Calculated properties

Compound; Symmetry; System; Theory; Shear modulus μ [GPa]; Young's modulus (Y) [GPa]
BaCd; Pm-3m; -; DFT (r2SCAN); 13; 34
NbRhSi; Pnma; -; DFT (r2SCAN); 125; 319
V5Mn4Ru; P4/mmm; spin-restricted; DFT (r2SCAN); 131; 337
Sr2GaGeP; Cmc21; -; r2SCAN+rVV10; 31; 75
In2F3; C2/m; -; DFT (r2SCAN); 18; 46
TiV2Mo3B4; Amm2; -; DFT (r2SCAN); 208; 502
La4Ga2Sn5; C2/m; -; DFT (r2SCAN); 23; 59
Y4AsSe3; I4/mmm; -; DFT (r2SCAN); 45; 115
RaNb7O9; P4/mmm; -; DFT (r2SCAN); 132; 328
Tb3ThN4; Cmmm; -; DFT (r2SCAN); 114; 280
In2ZrSe3; P21/m; -; DFT (r2SCAN); 9; 23
ordered Ta0.2Nb0.8C; Immm; -; DFT (r2SCAN); 218; 532